Computed values

Measurements on HfZn2 (cubic Laves, MgCu2 type, Fd-3m) find a band gap of 0 eV (a metal, no gap). r2SCAN gives HfZn2 (space group P63/mmc) a calculated electronic band gap of 0.00 eV.